First-principles data

| crystal | space group | case | method | remark | result |
|---|---|---|---|---|---|
| hydroxylated (-111) surface of monoclinic ZrO2 with 4.5 bridging OH groups per nm² | - | surface Zr atom (bonded to 6 O, and to Cl of the adsorbate; 1.5 Å below the adsorbate-free surface's top heavy atom; one of 2 alike) beside intact adsorbed HfCp2Cl2, coverage 0.75 per nm² | HSE06 ΔSCF on r2SCAN+rVV10 geometries | its lab check passed, but had no case like this; partly dissociated, with a bond stretched by over 18%; its calibration, in a metal, may not carry over; at best metastable, as a reacted form is lower; a bond of the surface opens; less sure for a transition metal in a compound | BE(Zr 3d5/2) relative to E_vac of the surface prior to adsorption (single-line experimental calibration) 186.22 eV |
| HfB2 | P6/mmm | dissolved Zn, rich limits set by the pure elements or spontaneous vacancies, ignoring other compounds | PBEsol on r2SCAN geometries | not checked against measurements; may not be converged with the cell's size; this route is in doubt | equilibrium interstitial diffusion activation energy Q in the Hf-rich limit, measured from its lowest-energy site 10.31 eV; equilibrium interstitial diffusion activation energy Q in the B-rich limit, measured from its lowest-energy site 10.32 eV |
| an adlayer of atomic O on Ir(100) | - | 1.19 nm² cell | harmonic free energies on RPBE//rev-vdW-DF2 | rough, and ignores reactions | equilibrium surface density of the adlayer, 200 °C, 10 Pa O2 13.4 per nm²; equilibrium surface density of the adlayer, 300 °C, 10 Pa O2 13.4 per nm²; equilibrium surface density of the adlayer, 400 °C, 10 Pa O2 7.6 per nm² |
| CH3N(CH3)CHCH2* dissociation to N(CH3)2* and CH2CH* on the mixed Ni/Si termination of NiSi(010) (b < a < c setting) | - | - | RPBE//rev-vdW-DF2 | not checked against measurements | reaction energy relative to isolated adsorbed species, without coadsorbate interactions -0.27 eV |
| a shorted capacitor of polar (Pca21) ZrO2 (001) between Cr(110) electrodes | - | 8 cation planes thick, bcc Cr strained to fit the film, abrupt single-domain model, polarization counted from cubic fluorite | PBEsol on r2SCAN+rVV10 geometries | the same calculation in HSE06 missed its lab check | n-type SBH (polarization away from the interface) 1.13 eV; Φ_n (P pointing toward the interface) 0.98 eV; hole Schottky barrier height with polarization pointing away from the interface 2.74 eV; Φ_p (P pointing toward the interface) 2.89 eV |
| α-cristobalite SiO2(101) slab bearing 4.9 single silanols (≡Si-OH) per square nanometer of surface | - | band of the Si-O stretch of OH bonded to Si (mixed with the motion of the slab's own bonds; the higher in wavenumber of 2 such; one mode per cell) at the reacting site after the step O-HfCl3* + H2O2 → O-HfCl2(OOH)* + HCl (earlier: HfCl4 binds at O-H and loses Cl as HCl), 1.6 nm² cell | r2SCAN+rVV10 | the product may have lower forms | mean internuclear distance r of the bonds taking part in the stretch 1.613 angstrom; Cartesian harmonic force constant k coupling the two atoms along their bond 29.4 eV/Å²; fraction of the band's vibrational character from the assigned motion 74 % |
| amorphous 2:3:1 indium-gallium-zinc oxide | - | H atom (neighbours Ga at 1.68 Å (which has 4 O), In at 2.00 Å (5 O); nearest O at 2.42 and 2.44 Å) at an O vacancy with one H 5.5 Å away (charge +1; as H on metal; the missing O was bonded to 1 In and 2 Ga; the metals nearest to the vacant site are Ga at 1.8 Å, Ga at 2.1 Å, In at 2.3 Å, Ga at 2.8 Å and Ga at 3.3 Å) | LAK on r2SCAN geometries | such values missed their lab check, which had only other elements; a learned potential made the glass | nuclear quadrupole coupling constant C_Q of ²H 0.053 MHz; EFG tensor asymmetry 0.68 |
| diamond (C) | - | Cd_C defect, charge +1, spin 3/2, about Td symmetry, nucleus: C with 4 C at 1.52 to 1.55 Å, 2.27 Å from the atom with the most spin, mean of 12 alike | PBEsol on HSE06 geometries | - | carbon-13 contact hyperfine coupling 8.98 MHz; dipolar ¹³C hyperfine coupling constant T (A∥ = a_iso + 2T) 1.76 MHz; Voronoi spin population of the atom 0.039 electrons |
| GaP | - | Zr_Ga defect, in its lowest form at each charge | DFT-HSE06 | not checked against measurements | acceptor ionization energy (0/−1) 1.97 eV; linear pressure coefficient of ε(0/-1) − E_VBM -3 meV/GPa; pressure coefficient of the (0/-1) transition level relative to the conduction band, as depth below the CBM -17 meV/GPa |
| tetragonal TiO2 | I41/amd | brittle cleavage parallel to the (110) crystallographic plane, anatase structure, cut between atomic planes 1.34 Å apart, with Ti and O outermost on both sides | DFT-r2SCAN | - | rigid decohesion energy at an opening of 0.15 Å 0.154 J/m2; rigid decohesion energy at an opening of 0.3 Å 0.524 J/m2; rigid decohesion energy at an opening of 0.45 Å 0.997 J/m2; rigid decohesion energy at an opening of 0.53 Å 1.265 J/m2; rigid decohesion energy at an opening of 0.6 Å 1.500 J/m2; rigid decohesion energy at an opening of 0.8 Å 2.140 J/m2 |
| hexagonal La2O3 | - | Sn_La defect, charge 0, spin 1/2, about C3v symmetry, nucleus: La with 7 O at 2.38 to 2.76 Å, 5.33 Å from the atom with the most spin, mean of 3 alike | r2SCAN on HSE06 geometries | this charge is never the stable one; the isotropic part lacks core polarization | ¹³⁹La Fermi contact hyperfine coupling 8.57 MHz; lanthanum-139 axial hyperfine parameter b (with A∥ = a + 2b) 0.19 MHz |
| Al5Y3O12 garnet | - | Rh_Al defect, on the 16a site with 6 O neighbours at a mean 1.92 Å | DD-RSH-CAM | a further charge may be stable | lowest stable charge state -2 e |
| rearranged form of amorphous HfO2 with F, then modified (O replaced by 2 F: 1.7 per nm²) | - | recoil ejection of HfF from the surface, kick along the outward normal to the group HfF as a whole, which has 5 Hf-O and 2 Hf-F bonds to the surface and whose Hf lies 3.35 Å below the highest atom, 1.19 nm² cell at 0 K, one trajectory after a recoil of 18.64 eV, the departing fragment being the kicked atoms with any ligands that hung on them, less any that have broken away | r2SCAN molecular dynamics | may be off, as the trajectory didn't conserve energy well; a learned potential made the glass | restoring force acting on the outgoing fragment, t = 13.77 fs 6.11 eV/Å; restoring force acting on the outgoing fragment, t = 25.37 fs 6.72 eV/Å; restoring force acting on the outgoing fragment, t = 39.99 fs 6.03 eV/Å; restoring force acting on the outgoing fragment, t = 57.12 fs 2.06 eV/Å; restoring force acting on the outgoing fragment, t = 76.79 fs 3.32 eV/Å; restoring force acting on the outgoing fragment, t = 96.63 fs 4.04 eV/Å |
| SiHCl3* dissociation to SiCl3* and H* on C6H6-precovered (1.7 nm⁻²), Si-terminated C54-TiSi2(111) | - | 1.82 nm² cell | optB88-vdW//rev-vdW-DF2 | the same calculation in rev-vdW-DF2 missed its lab check on clean surfaces' barriers; an adsorbed state may be short-lived; no saddle, as the path falls straight to the products | E_a along the proposed path (from the adsorbed reactant) 0.04 eV |
| amorphous 1:4:1 indium-gallium-zinc oxide | - | Ga atom (with a share of the trapped electrons; neighbours O at 1.88, 1.95 and 1.95 Å; nearest metal In at 3.01 Å; 1.35 Å from the defect) at an O vacancy (charge 0; the missing O was bonded to 1 In and 2 Ga; nearest metals Ga at 1.3 Å, In at 1.9 Å, Ga at 2.0 Å, Zn at 3.3 Å and Ga at 3.4 Å) | HSE06 on r2SCAN geometries | such values missed their lab check; a learned potential made the glass; the sign means little, as η is near 1 | ⁷¹Ga NMR quadrupolar coupling parameter C_Q -17.5 MHz; EFG tensor asymmetry 0.98 |
| Ni2Al3 | P-3m1 | Ag migration by the vacancy mechanism, on Al's site, paired with a vacancy of Al | PBEsol on r2SCAN geometries | not checked against measurements; the host rearranges differently round the pair and the lone vacancy; in the lowest pair an atom of Ni has filled the Al vacancy and left its own site empty | solute–vacancy binding energy (positive = attractive) 0.27 eV |
| Pca2₁ ZrO2 with 6.25% Mg on cation sites, compensated by vacancies on 3.12% of O sites | - | clamped to the polar phase's (111) plane at 0% biaxial strain, in its own lowest orientation, one quasi-random Zr30Mg2O62 cell | DFT-PBEsol | not checked against measurements | theoretical E_gap (counting any defect levels) 3.71 eV |
| SiH4 on Si-terminated tetragonal WSi2(112) with 6.4 preadsorbed Br atoms per nm² | - | 1.24 nm² cell | RPBE//rev-vdW-DF2 | the same calculation in rev-vdW-DF2 missed its lab check on clean surfaces; the surface itself rearranges; the layer has a lower arrangement that the search missed | surface binding energy of the adsorbate, E_b (negative if bound) 0.30 eV; change in E_ads with respect to the pristine surface (positive = less strongly bound) 0.20 eV |
| hydroxylated α-Al2O3(0001) with 15.3 bridging OH/nm² | - | reaction O-AlMe(OiPr)* + O3 → O-AlMe(OCMe2-OOOH)* (oxidant's insertion; following O-H* + AlMe2(OiPr) → O-AlMe(OiPr)* + CH4; the grafted Al is bonded to one O and one OH of the surface), 1.37 nm² cell | HSE06-D3(BJ)//r2SCAN+rVV10 | not checked against measurements; an electron probably moves on adsorption; its electronic state is in doubt; the surface has already gained unpaired spins | adsorption energy of the reactant before it reacts (negative values mean binding) -1.06 eV |
| cubic Cu | Fm-3m | Ni-S complex formed by replacing two Cu atoms with one Ni and one S, 108-site supercell, 4.40 Å apart, on lattice sites 4.37 Å apart, sharing 2 host neighbours | RPBE on rescaled r2SCAN geometries | the same calculation in r2SCAN missed its lab check on indium's pairs in Cu and Ag | binding energy of the complex (positive if association is favoured) 0.006 eV |
| tetragonal Al3Zr | I4/mmm | brittle cleavage parallel to the (101) crystallographic plane, D023 structure | DFT-r2SCAN | this method missed its lab check; leaves out plastic flow and lattice trapping | Griffith K_Ic for the least tough crack-front direction 0.89 MPa m^0.5; Griffith K_Ic for the toughest crack-front direction 0.91 MPa m^0.5 |
| Ta2C | P-3m1 | Pd on C's site | PBEsol on r2SCAN geometries | not checked against measurements | solution energy of Pd relative to bulk Pd and diamond 6.76 eV |
| amorphous La2Si2O7 network | - | reaction La-O + H2S → La-SH + H-O of one molecule with one La-O bond, at one 2.41 Å bond picked for a low transition state, with the attacked La bonded to 7 O, and the leaving O to 1 Si and 2 La at angles of 97° and 121° to the bond | r2SCAN+rVV10 | barely checked against measurements; a learned potential made the glass; other bonds change too; probably about 0.2 eV too low, to judge by coupled cluster on molecules; the search is unsure in glasses with a metal; the attacked bond doesn't fully break | energy of the transition state with respect to the separated reactants (free molecule and glass) -0.47 eV |
| Ge | - | Fe_i defect, at the measured lattice, charge +1, spin 3/2, about C3v symmetry, nucleus: Ge with 4 Ge at 2.45 to 2.52 Å and 1 Fe at 2.52 Å, 2.52 Å from the atom with the most spin, mean of 3 alike | r2SCAN on HSE06 geometries | - | Voronoi spin population of the atom 0.026 electrons |